third transition state in the aqueous cleavage of the Hf-O bond of Hf(OH)3-OSi(OH)3 (a cluster model of a silicate of Hf) by HF, 3 further explicit waters, etchant at 1 mol/L, a path on which the metal first binds the new group; at this point: Hf-O breaks by B3LYP-D4/C-PCM => Hf-O distance (bond to the leaving group) 2.790 Å, magnitude of the imaginary frequency 70 cm-1
β-Si3N4, titanium incorporated on the silicon sublattice complexed with aluminum incorporated on the silicon sublattice, charge 0, spin 1/2, about C1 symmetry, nucleus: Si with 4 N at 1.72 to 1.77 Å, 1.77 Å from the atom with the most spin, the higher in isotropic coupling's size of 2 such by r2SCAN on HSE06 geometries (remark: the isotropic part lacks core polarization) => isotropic ²⁹Si hyperfine coupling a 23.0 MHz, axial ²⁹Si hyperfine coupling b (A∥ = a + 2b) 0.17 MHz
aminated monoclinic HfO2(001), with 3.8 bridging NH2 and 3.8 bridging OH per nm², then modified (added HCl: 0.9 per nm²), recoil ejection of Cl from the surface, kick along the outward normal to the Cl atom, which has 1 Cl-Hf bond to the surface and lies 0.25 Å below the highest atom, 1.06 nm² cell at 0 K by r2SCAN molecular dynamics (remark: not checked against measurements; it probably comes clear as an ion, and the cost of making it neutral is counted) => outward kinetic energy left to the Cl once it has escaped (estimated after a recoil of 6.103 eV) 0.06 eV
CH3/RuAl(100) (Al-terminated) with 3.1 Cp/nm² preadsorbed, 1.61 nm² cell by rev-vdW-DF2 => shortest bond from adsorbate C to surface Al 2.03 Å, C-H bond length within the adsorbate 1.10 Å
Si(100)-(2×1), with one NH2 and one H on each dimer, and every NH2 on the same side of the row, band of the bend of SiH bonded to three Si (2 modes per cell) at the reacting site before the step N-H* + Hf(NEtMe)4 → N-Hf(NEtMe)3* + HNEtMe, 1.2 nm² cell by rev-vdW-DF2 => harmonic wavenumber (intensity-weighted mean) 591 cm-1
Zn diffusion along the coincidence interface of Ru(0001) with Ti-terminated TiN(111), matched at 16:13 surface cells, rotated by 13.9°, TiN strained by 0.3% and 0.3% by r2SCAN (remark: this method missed its lab check; an idealized interface) => migration barrier of the pair of substitutional Zn and a vacancy on Ru sites (along [2-1-10]) 2.11 eV, migration barrier of the pair of substitutional Zn and a vacancy on Ru sites (along [01-10]) 2.11 eV
aqueous-phase oxidation of SiF-Si at its Si-Si bond (corner site, H-passivated Si10 cluster, (111) model) by H2O2 with HF, 3 further explicit waters, etchant at 1 mol/L, its parts already together, multistep oxidation by r2SCAN-D4/SMD//B3LYP-D4 (remark: this method missed its lab check) => Gibbs energy barrier at 25 °C (largest rise from the reactants or any minimum reached first) 63.6 kJ/mol, log10 of the Eyring rate per bond in s⁻¹ (25 °C, 1 mol/L of preassociated etchant) 1.6
amorphous mixed oxide of indium, gallium and zinc in the atomic proportions 1:3:6, O atom (neighbours Zn at 1.95 Å (which has 4 O), Zn at 1.96 Å (4 O), Zn at 2.01 Å (4 O), Zn at 2.11 Å (4 O); 2.0 Å from the defect) at an O vacancy (charge +2; the missing O was bonded to 1 Ga and 3 Zn; nearest metals Zn at 2.0 Å, Zn at 2.1 Å, Zn at 2.1 Å, Ga at 2.5 Å and Zn at 3.2 Å) by r2SCAN (remark: not checked against measurements; a learned potential made the glass; without the cell's charged background, about 0.2 eV higher per unit of positive charge; with the core hole its sign may differ) => initial-state O 1s binding-energy shift (relative to its element's mean in the defect-free film) 0.45 eV, initial-state O 1s binding-energy shift (relative to the same atom without the defect) 1.05 eV